Compound, Space group, Method, Result
AgMnS2, No. 12, r2SCAN + spin-orbit coupling, orbital magnetic moment of manganese with spins along the b axis -0.002 μ_B; Mn orbital magnetic moment (spin quantization axis along [1 0 0.88]) 0.004 μ_B
MnPt12Cu3, No. 123, r2SCAN + spin-orbit coupling, mL(Mn) with spins along the c direction 0.027 μ_B; orbital moment per Mn atom (M ∥ a) 0.030 μ_B